Simulation summary

Sc4HfTiIr6 [C2/m], +1% biaxial strain in the (100) plane by PBEsol => mean atomic volume 16 Å3/atom
zinc-blende magnesium selenide, biaxially strained by -1.2% in the (001) plane by PET-OMAD-S (machine-learned potential) => mean atomic volume 26 Å3/atom
AgGeV [P4/nmm] by PBEsol => isotropically averaged Drude plasma energy 4.264 eV, ħω_p,ab 4.678 eV, bare c-axis plasma frequency ωp,c 3.286 eV, direction-averaged resistivity scaling figure of merit (ρ0λ) 9.977 10⁻¹⁶ Ω m², basal-plane resistivity scaling figure of merit (ρ0λ) 8.483 10⁻¹⁶ Ω m², c-axis resistivity–mean free path product 15.40 10⁻¹⁶ Ω m²
I₂Sr₂Te [P3̄m1], biaxially strained by +1% in the (0001) plane by rVV10 => E_strain 0.881 meV/atom, average in-plane stress (σxx + σyy)/2 (tensile > 0) 0.332 GPa